Calculated properties

formula	symmetry	case	theory	change in electron potential energy across the fault in the direction of the cation face [eV]
AlSb	No. 216	CTB on (111), rotational twin, under 2% in-plane biaxial compression	PBEsol on r2SCAN geometries	0.000
AlN	No. 186	four-layer cubic inclusion on (0001), two-interface total	PBEsol on r2SCAN geometries	-1.09
BeSe	No. 216	(111) lamella of four hexagonal-stacked layers, two-interface total	HSE06 on r2SCAN geometries	-0.020
InN	No. 186	(0001) I1 intrinsic stacking fault, biaxially stretched by 2% in the plane	HSE06 on r2SCAN geometries	-0.161
SiC	P63mc	extrinsic stacking fault on (0001)	HSE06 on r2SCAN geometries	-0.383
CdSe	P63mc	extrinsic stacking fault on (0001)	HSE06 on r2SCAN geometries	-0.085
AlAs	F-43m	coherent twin boundary on (111), a rotation twin, under 2% compressive biaxial strain in the plane	LDA on r2SCAN geometries	0.015
ZnS	No. 216	CTB on (111), rotational twin, in-plane biaxial tension, ε = +2%	PBEsol on r2SCAN geometries	0.021
GaP	No. 216	(111) intrinsic stacking fault, biaxially stretched by 2% in the plane	HSE06 on r2SCAN geometries	0.012
InP	F-43m	coherent twin boundary on (111), a rotation twin	HSE06 on r2SCAN geometries	0.018
BN	No. 216	CTB on (111), twinned by rotation, polarity preserved	HSE06 on r2SCAN geometries	0.044
BAs	No. 216	(111) intrinsic stacking fault, 3% compressive strain normal to the plane, including the work done against the constant normal stress	PBEsol on r2SCAN geometries	-0.084
CdTe	No. 216	CTB on (111), twinned by rotation, polarity preserved	PBEsol on r2SCAN geometries	0.005
ZnSe	No. 216	3-layer microtwin on (111), two-interface total	PBEsol on r2SCAN geometries	0.009
ZnO	No. 186	(0001) I1 intrinsic stacking fault, biaxially stretched by 2% in the plane	LDA on r2SCAN geometries	-0.121
GaAs	No. 186	I3 (T2) fault on the (0001) plane	HSE06 on r2SCAN geometries	-0.004